Calculated properties

Compound	Case	Theory	Remark	Result
Si dangling bond with three Si back-bonds in the presence of added CH<sub>3</sub>, near the HfO<sub>2</sub>/Si(001) interface	depth 0.6 Å in the Si, upper (001) face against HfO<sub>2</sub>, interface 1	DFT-r2SCAN	one site in one model; the site was built around H, so may be tight; a lower structure may be missing; its depth differs with its charge; not checked against measurements	binding energy (positive if bound) relative to a free CH3 radical (charge 0 before and after) 2.04 eV; binding energy (positive if bound) relative to a free CH3 radical (Fermi level at the VBM of Si) 2.04 eV; binding energy (positive if bound) relative to a free CH3 radical (Fermi level at mid-gap of Si) 2.04 eV; binding energy (positive if bound) relative to a free CH3 radical (Fermi level at the CBM of Si) 1.91 eV
a Si dangling bond (backed by three C) with added CH3 near the interface of SiO2 on the polar faces of 4H-SiC	0.8 Å into the 4H-SiC from interface 1, the Si face, (0001), of 4H-SiC against SiO2	DFT-r2SCAN	one site in one model; the site was built around H, so may be tight; a lower structure may be missing; its depth differs with its charge; not checked against measurements	binding energy (positive if bound) relative to a free CH3 radical (charge 0 before and after) 1.58 eV; binding energy (positive if bound) relative to a free CH3 radical (Fermi level at the VBM of 4H-SiC) 0.31 eV; binding energy (positive if bound) relative to a free CH3 radical (Fermi level at mid-gap of 4H-SiC) 1.58 eV; binding energy (positive if bound) relative to a free CH3 radical (Fermi level at the CBM of 4H-SiC) 1.58 eV